Calculated properties

Task: estimate the r2SCAN result for carbon replacing hafnium (CHf) in monoclinic hafnium dioxide (P21/c, monoclinic) (neutral charge state, relaxed off-site C, interstitial-vacancy-like configuration).
Answer: distance from C to Hf (the nearest Hf among the neighbors of C and of its starting site) 2.57 Å, stretching force constant between C and Hf (the nearest Hf among the neighbors of C and of its starting site) 8.1 eV/Å², distance from C to O (the 5th nearest O among the neighbors of C and of its starting site) 3.08 Å, stretching force constant between C and O (the 5th nearest O among the neighbors of C and of its starting site) -1.0 eV/Å², distance from C to O (the 6th nearest O among the neighbors of C and of its starting site) 3.24 Å and stretching force constant between C and O (the 6th nearest O among the neighbors of C and of its starting site) -0.9 eV/Å²